ωB97M-V//PBE0-D3(BJ) predicts that gaseous Ir(thd)3 (thd: 2,2,6,6-tetramethyl-3,5-heptanedionato) has a ground-state spin multiplicity of 1.
RPBE//rev-vdW-DF2 gives SiH2OCH(CH2N(CH3)2)(CH3) adsorbed on Ni/Si-terminated NiSi(010) (axes b < a < c) (remark: the same calculation in rev-vdW-DF2 missed its lab check) a ΔE_f (references: CH4(g), NH3(g), H2O(g), SiH4(g), H2(g)) of 5.13 eV.